DFT results

vapor-phase SiCl2 insertion into a bond of AlCl3 producing Al(SiCl3)Cl2
functional: ωB97X-D3(BJ)
partial charge on the product's aluminum atom (Hirshfeld scheme): 0.46 e
partial charge on the product's silicon atom (Hirshfeld scheme): 0.20 e